1. Re (P63/mmc), interstitial O, most stable site, O next to 4 Re, O taken from H2O with release of H2: PBEsol on rescaled r2SCAN geometries (remark: the same calculation in r2SCAN missed its lab check on heats of solution) heat of solution without zero-point correction 2.73 eV, impurity solution energy after r2SCAN zero-point correction 2.56 eV
2. Mo3Al (Pm-3n), La on Mo's site: PBEsol on r2SCAN geometries (remark: not checked against measurements) La impurity formation energy, referenced to bulk La and bulk Mo 3.72 eV
3. hexagonal niobium diboride (P6/mmm), vanadium at an interstitial site: optB86b-vdW on r2SCAN geometries (remark: not checked against measurements; it pushes an atom of B off its site) solution energy of V relative to bulk V 7.83 eV
4. NiSi2 (Fm-3m), K on Ni's site: RPBE on r2SCAN geometries (remark: not checked against measurements) K impurity formation energy, referenced to bulk K and bulk Ni 7.81 eV
5. PtAl2 (Fm-3m), K on Al's site: optB86b-vdW on r2SCAN geometries (remark: not checked against measurements) K impurity formation energy, referenced to bulk K and bulk Al 3.52 eV
6. cubic trinickel silicide (Pm-3m), Cl bound to the Si vacancy, Cl next to 12 Ni, including the vacancy's formation, Cl taken from Cl2 gas, removed Si referred to the pure element: RPBE on rescaled r2SCAN geometries (remark: not checked against measurements) heat of solution without zero-point correction 4.56 eV, impurity solution energy after r2SCAN zero-point correction 4.57 eV
7. IrSi (Pnma), Na on Ir's site: optB86b-vdW on r2SCAN geometries (remark: not checked against measurements) Na impurity formation energy, referenced to bulk Na and bulk Ir 2.14 eV
8. hexagonal zirconium diboride (P6/mmm), Ge-for-B substitution, rich limits set by the pure elements or spontaneous vacancies, ignoring other compounds: PBEsol on r2SCAN geometries (remark: not checked against measurements; may not be converged with the cell's size) dissolution energy of Ge from bulk Ge (Zr-rich) 1.48 eV, dissolution energy of Ge from bulk Ge (B-rich) 3.10 eV
9. cubic ruthenium aluminide (Pm-3m), vanadium-for-Ru substitution, rich limits set by the pure elements or spontaneous vacancies, ignoring other compounds: DFT-r2SCAN (remark: not checked against measurements) dissolution energy of V from bulk V (Ru-rich) 0.62 eV, dissolution energy of V from bulk V (Al-rich) -0.80 eV
10. added In atom in a-Zn2SiO4, charge +1, Fermi level at mid-gap, mean over cells' lowest sites: HSE06 on r2SCAN geometries (remark: not checked against measurements; a learned potential made the glass) E_sol (ref. free In atom) -2.44 eV
11. cubic AlOs (Pm-3m), Co-for-Os substitution: DFT-r2SCAN (remark: not checked against measurements) Co impurity formation energy, referenced to bulk Co and bulk Os 0.00 eV
12. extra titanium atom in organosilicate glass (SiCOH) in which every Si bears one methyl group, charge +2, Fermi level at mid-gap, mean over cells' lowest sites: DD-PBE0 on r2SCAN geometries (remark: not checked against measurements; the glass is a bond-switching model) E_sol (ref. free Ti atom) -3.11 eV
13. Ni (Fm-3m), Br trapped at a vacancy, ferromagnetic, Br next to 12 Ni, including the vacancy's formation, Br taken from Br2 gas: r2SCAN on rescaled RPBE geometries (remark: not checked against measurements; this functional tends to overestimate metals' moments) heat of solution without zero-point correction 2.79 eV, E_sol incl. RPBE ZPE 2.79 eV
14. added Sn atom in a-HfO2, charge +2, Fermi level at mid-gap, mean over cells' lowest sites: PBEsol on r2SCAN geometries (remark: not checked against measurements; a learned potential made the glass; the glass settled further in some cells) solution energy relative to bulk Sn 0.50 eV, E_sol (ref. free Sn atom) -3.06 eV
15. orthorhombic dinickel silicide (Pnma), Nb-for-Si substitution, rich limits set by the pure elements or spontaneous vacancies, ignoring other compounds: PBEsol on r2SCAN geometries (remark: not checked against measurements) dissolution energy of Nb from bulk Nb (Ni-rich) 0.14 eV, dissolution energy of Nb from bulk Nb (Si-rich) 2.01 eV
16. hexagonal tantalum disilicide (P6_222), Re-for-Si substitution, rich limits set by the pure elements or spontaneous vacancies, ignoring other compounds: DFT-r2SCAN (remark: not checked against measurements) dissolution energy of Re from bulk Re (Ta-rich) 1.66 eV, dissolution energy of Re from bulk Re (Si-rich) 2.35 eV
17. hexagonal hafnium (P6_3/mmc), F bound to a monovacancy, F next to 3 Hf, including the vacancy's formation, F taken from HF with release of H2: r2SCAN+rVV10 on rescaled r2SCAN geometries (remark: not checked against measurements) heat of solution without zero-point correction 0.74 eV, impurity solution energy after r2SCAN zero-point correction 0.68 eV
18. hexagonal tantalum nitride (P-62m), Pd-for-N substitution: RPBE on r2SCAN geometries (remark: not checked against measurements; may not be converged with the cell's size) solution energy of Pd relative to bulk Pd and N2 7.11 eV
19. tetragonal Al3Ru2 (I4/mmm), P bound to the Al vacancy, the lowest of the inequivalent Al sites, P next to 5 Ru and 5 Al, including the vacancy's formation, P taken from P2 gas, removed Al referred to the pure element: PBEsol on rescaled r2SCAN geometries (remark: not checked against measurements) heat of solution without zero-point correction -1.58 eV, impurity solution energy after r2SCAN zero-point correction -1.55 eV
20. orthorhombic rhodium silicide (Pnma), K-for-Si substitution: DFT-r2SCAN (remark: not checked against measurements) K impurity formation energy, referenced to bulk K and bulk Si 5.56 eV
21. hexagonal AlTa2C (P6_3/mmc), F bound to the Ta vacancy, F next to 3 Al and 1 Ta, including the vacancy's formation, F taken from F2 gas, removed Ta referred to the pure element: RPBE on rescaled r2SCAN geometries (remark: not checked against measurements) heat of solution without zero-point correction 0.43 eV, impurity solution energy after r2SCAN zero-point correction 0.44 eV
22. cubic rhodium aluminide (Pm-3m), Li-for-Rh substitution, rich limits set by the pure elements or spontaneous vacancies, ignoring other compounds: RPBE on r2SCAN geometries (remark: not checked against measurements) dissolution energy of Li from bulk Li (Rh-rich) 1.37 eV, dissolution energy of Li from bulk Li (Al-rich) -0.21 eV
23. hexagonal AlTi2C (P6_3/mmc), Sn-for-C substitution: DFT-r2SCAN (remark: not checked against measurements) dissolution energy of Sn with bulk Sn and diamond as reference states 7.49 eV
24. cubic zirconium nitride (Fm-3m), He at an interstitial site, most stable site, He next to 4 N and 4 Zr, He taken from He gas: PBEsol on rescaled r2SCAN geometries (remark: not checked against measurements) heat of solution without zero-point correction 3.96 eV, impurity solution energy after r2SCAN zero-point correction 4.10 eV
25. Ga2O3 glass, one triplet O2 molecule, at one cell's lowest site, centred 2.08 Å from the nearest atom of the undisturbed glass, closest contact O to O 2.57 Å: r2SCAN on r2SCAN+rVV10 geometries (remark: not checked against measurements; a learned potential made the glass; the search can miss sites where the gas takes an electron or reacts) gas insertion energy E_ins (w.r.t. the free gas, negative for binding) 0.92 eV
26. cubic trinickel aluminide (Pm-3m), I bound to the Al vacancy, I next to 12 Ni, including the vacancy's formation, I taken from I2 gas, removed Al referred to the pure element: DFT-r2SCAN (remark: not checked against measurements; run without spin, though r2SCAN would give the crystal moments) heat of solution without zero-point correction 3.87 eV, ZPE-corrected solution energy 3.89 eV
27. TiSi (Pnma), Be on Ti's site: RPBE on r2SCAN geometries (remark: not checked against measurements) Be impurity formation energy, referenced to bulk Be and bulk Ti 3.15 eV
28. hexagonal pentatitanium trisilicide (P6_3/mcm), Be-for-Ti substitution, the lowest of the inequivalent sites: RPBE on r2SCAN geometries (remark: not checked against measurements) Be impurity formation energy, referenced to bulk Be and bulk Ti 1.71 eV
29. added Bi atom in a-La2O3, charge +2, Fermi level at mid-gap, mean over cells' lowest sites: r2SCAN+rVV10 on r2SCAN geometries (remark: not checked against measurements; a learned potential made the glass; an electronic state is unsure; the glass settled further in some cells) solution energy relative to bulk Bi 0.17 eV, E_sol (ref. free Bi atom) -2.38 eV
30. cubic purple plague (Fm-3m), P bound to the Al vacancy, P next to 4 Au and 6 Al, including the vacancy's formation, P taken from P2 gas, removed Al referred to the pure element: PBEsol on rescaled r2SCAN geometries (remark: not checked against measurements) heat of solution without zero-point correction 0.06 eV, impurity solution energy after r2SCAN zero-point correction 0.08 eV
31. added Sb atom in a-ZrB2, relaxed from the largest voids, mean over sites: PBEsol on r2SCAN geometries (remark: not checked against measurements; a learned potential made the glass) solution energy relative to bulk Sb 1.85 eV
32. hexagonal vanadium aluminum carbide (P6_3/mmc), Y-for-vanadium substitution: optB86b-vdW on r2SCAN geometries (remark: not checked against measurements) Y impurity formation energy, referenced to bulk Y and bulk V 2.18 eV